Compound; System; Method; Remark; C_Q(¹⁷O) [MHz]
amorphous InGaZnO4 (cooled at 3 K/ps); "O atom (bonded to 3 In and 1 Ga; 2.84 Å from the defect) at an O vacancy (charge +2; the missing O was bonded to 1 In, 1 Ga and 1 Zn; nearest metals Ga at 2.2 Å, In at 2.3 Å, Zn at 2.3 Å, Zn at 2.7 Å and Zn at 3.2 Å)"; HSE06 on r²SCAN geometries; "such values missed their lab check; a learned potential made the glass"; -2.55